Computed values

| crystal | symmetry | system | theory | Eb (positive if bound) for EF = Ev + Eg/2 [eV] | Eb (positive if bound) for n-type limit, EF = Ec [eV] | Eb (positive if bound) for neutral defects [eV] |
|---|---|---|---|---|---|---|
| monoclinic HfO2 | P21/c | Mg on Hf's site next to S on O's site | HSE06 | 0.94 | 0.82 | 3.49 |